{"formula": "SnLaCuAsP", "sg": "Cm", "xc": "rev-vdW-DF2", "remark": "doubtful: it includes the strain energy of another functional's geometry", "ΔHf [eV atom⁻¹]": -0.5}
{"formula": "tetragonal TaCoCu₂Al₄", "sg": "No. 123", "xc": "DFT (r2SCAN)", "remark": "doubtful: it includes the strain energy of another functional's geometry", "ΔHf [eV atom⁻¹]": -0.2}
{"formula": "orthorhombic Rb₂Li₂ZrTe₄", "sg": "No. 21", "xc": "PET-MAD-S 1.6+D3(BJ) (machine-learned potential)", "ΔHf [eV atom⁻¹]": -1.2}
{"formula": "ZrTe", "sg": "P63mc", "xc": "PET-OMAD-S (machine-learned potential)", "ΔHf [eV atom⁻¹]": -0.3}